DFT results

Re2SSeTe2 in P-1, #2, two-dimensional (2D) nanosheet, 1 layer thick by optB88-vdW (remark: doubtful: it includes the strain energy of another functional's geometry) → enthalpy of formation -0.15 eV/atom
YNiIn2 in Cmcm by mBEEF (remark: doubtful: it includes the strain energy of another functional's geometry) → enthalpy of formation -0.58 eV/atom
NiI<sub>3</sub> in R-3, No. 148, nanosheet, 1 layer by LDA (remark: doubtful: it includes the strain energy of another functional's geometry) → enthalpy of formation -0.37 eV/atom
Pd13Si2 in P-1 by HSE (remark: doubtful: it includes the strain energy of another functional's geometry) → enthalpy of formation -0.42 eV/atom
Pt5Ni3 in P4/mmm by LDA (remark: doubtful: it includes the strain energy of another functional's geometry) → enthalpy of formation -0.06 eV/atom
Hg8SeS3Te4 in C2 by MACE-MPA-0 (machine-learned potential) → enthalpy of formation -0.16 eV/atom
SrSb<sub>2</sub>O<sub>6</sub> in C2/m, No. 12 by vdW-DF2 → enthalpy of formation -1.72 eV/atom
Si7C in I-42m by LDA (remark: doubtful: it includes the strain energy of another functional's geometry) → enthalpy of formation 0.08 eV/atom
Mg<sub>2</sub>Y<sub>2</sub>Cu in Ibam, No. 72 by GGA-PBEsol → enthalpy of formation -0.10 eV/atom
V<sub>3</sub>Ga<sub>2</sub> in P4/mbm, No. 127 by BEEF-vdW (remark: doubtful: it includes the strain energy of another functional's geometry) → enthalpy of formation -0.09 eV/atom
W6PtAl in Pm-3 by PET-OMat-S (machine-learned potential) → enthalpy of formation -0.04 eV/atom
Yb<sub>4</sub>H<sub>4</sub>BrCl<sub>3</sub> in I4mm, No. 107 by HSE → enthalpy of formation -1.55 eV/atom
Ba<sub>5</sub>SrSO<sub>5</sub> in Cm, No. 8 by HSE → enthalpy of formation -2.47 eV/atom
Ru<sub>9</sub>Zn<sub>7</sub>Sb<sub>8</sub> in Fm-3m, No. 225 by PET-MAD-S 1.6 (machine-learned potential) → enthalpy of formation -0.22 eV/atom
In<sub>5</sub>GaN<sub>3</sub>PAs<sub>2</sub> in Cm, No. 8 by PET-OMAD-S (machine-learned potential) → enthalpy of formation 0.02 eV/atom
IrRh<sub>3</sub>Al<sub>12</sub> in Imm2, No. 44 by r²SCAN → enthalpy of formation -0.72 eV/atom
SrAl in R-3m, No. 166 by LDA (remark: doubtful: it includes the strain energy of another functional's geometry) → enthalpy of formation -0.17 eV/atom
YCuPb in P63mc by HSE (remark: doubtful: it includes the strain energy of another functional's geometry) → enthalpy of formation -0.57 eV/atom
Zr<sub>2</sub>CoSi in Pmc2<sub>1</sub>, No. 26 by r²SCAN → enthalpy of formation -0.62 eV/atom
Ni5S5O3 in Cm by r2SCAN+rVV10 (remark: doubtful: it includes the strain energy of another functional's geometry) → enthalpy of formation -0.55 eV/atom
CaLa<sub>2</sub>Zn in Immm, No. 71 by LDA (remark: doubtful: it includes the strain energy of another functional's geometry) → enthalpy of formation -0.06 eV/atom
Ni<sub>4</sub>CoAu<sub>2</sub>In<sub>3</sub> in Pm, No. 6 by optB88-vdW (remark: doubtful: it includes the strain energy of another functional's geometry) → enthalpy of formation 0.05 eV/atom
Nb4Ru5Ni in C2/m by GGA-PBEsol → enthalpy of formation -0.21 eV/atom
RbLiRuF6 in P312 by r2SCAN+rVV10 (remark: doubtful: it includes the strain energy of another functional's geometry) → enthalpy of formation -2.58 eV/atom
In<sub>8</sub>Ga in I4/mmm, No. 139 by MS-PBEl (remark: doubtful: it includes the strain energy of another functional's geometry) → enthalpy of formation 0.01 eV/atom
Ba2SrIn2P4 in C2/m by HSE → enthalpy of formation -0.91 eV/atom
ScTe4 in P4/mcc by PET-MAD-S 1.6 (machine-learned potential) → enthalpy of formation -0.65 eV/atom
InAlSb<sub>2</sub> in P-4m2, No. 115 by PET-OMAD-S (machine-learned potential) → enthalpy of formation -0.09 eV/atom
Ag5BiTe6 in C2/m by r2SCAN+SOC (remark: doubtful: it includes the strain energy of another functional's geometry) → enthalpy of formation -0.05 eV/atom
HfTaTi<sub>2</sub>Se<sub>8</sub> in Cm, No. 8 by rVV10 → enthalpy of formation -1.03 eV/atom
Rh5Sn in Cmmm by HSE (remark: doubtful: it includes the strain energy of another functional's geometry) → enthalpy of formation -0.25 eV/atom
Ca<sub>4</sub>H<sub>3</sub>F<sub>5</sub> in P-43m, No. 215 by PBEsol+D3 → enthalpy of formation -2.87 eV/atom